Computed values

Task: estimate the DFT-r2SCAN result for Ag5ZnAl6 [Cmmm].
Answer: density of states at the Fermi level 0.35 per eV per atom